{"compound": "C32H34N4O6", "space_group": "P-1", "method": "r²SCAN+rVV10", "number of electrons in occupied 2p states per C atom": 2.8, "occupied C 2p band centre relative to the VBM [eV]": -4.90, "number of electrons in occupied 1s states per H atom": 0.7, "occupied H 1s band centre relative to the VBM [eV]": -5.46, "number of electrons in occupied 2p states per O atom": 4.5, "occupied O 2p band centre relative to the VBM [eV]": -3.85}
{"compound": "LaRu2Si2", "space_group": "I4/mmm", "method": "DFT (r2SCAN)", "unscreened plasma frequency [eV]": 4.19, "vF,rms [×10⁵ m/s]": 5.73, "product of electrical resistivity ρ and carrier mean free path λ [×10⁻¹⁶ Ω m²]": 16.8, "min. plasma freq. [eV]": 3.37, "maximum plasma frequency [eV]": 5.49, "figure of merit ρλ along the optimal transport axis [×10⁻¹⁶ Ω m²]": 10.3}
{"compound": "Cl4 Cs2 F2 Nb1", "space_group": "I4/mmm", "method": "r²SCAN+rVV10", "mean atomic volume [Å³ per atom]": 28}
{"compound": "Ag2 Ba1 F8 Hf1", "space_group": "P2/m", "method": "DFT (r2SCAN)", "number of electrons in occupied 2p states per F atom": 5.7, "occupied F 2p band centre relative to the VBM [eV]": -4.13}
{"compound": "ordered LiMg1.5Cd0.5Au", "space_group": "P-4m2", "method": "DFT (r2SCAN)", "mean atomic volume [Å³ per atom]": 17}
{"compound": "Al5 La1 Pd2", "space_group": "Immm", "method": "DFT (r2SCAN)", "compression modulus [GPa]": 101}
{"compound": "ZnCo2S4", "space_group": "Fd-3m", "method": "r²SCAN shifted to the HSE06 gap", "n∞": 3.08, "ion-clamped dielectric constant": 9.46, "refractive index at 589 nm": 3.50, "direct optical absorption onset E_onset at 1 μm⁻¹ [eV]": 2.49, "calculated onset–gap separation (E_onset − E_gap) [eV]": 0.76, "direct optical absorption onset E_onset at 10 μm⁻¹ [eV]": 2.71}
{"compound": "FeNiRh2Pt", "space_group": "P21/m", "method": "DFT (r2SCAN)", "electric field gradient (EFG) Vzz at iron nuclei [×10²¹ V/m²]": -0.93, "(Vxx − Vyy)/Vzz at the Fe site": 0.03, "electric field gradient (EFG) Vzz at nickel nuclei [×10²¹ V/m²]": 1.61, "(Vxx − Vyy)/Vzz at the Ni site": 0.63, "magnitude of the Ni quadrupole coupling constant [MHz]": 6.30, "highest nuclear quadrupole resonance frequency of nickel [MHz]": 3.35}